Simulation summary

| Crystal | Symmetry | Case | Theory | Average volume per atom [Å3/atom] |
|---|---|---|---|---|
| trigonal ordered Cd0.25Zn0.75S0.5Se0.5 | P3m1, trigonal | at 8 GPa | PET-OMAD-S (machine-learned potential) | 20.0 |
| orthorhombic HCoSe2 | Cmcm, orthorhombic | - | r2SCAN meta-GGA | 16.4 |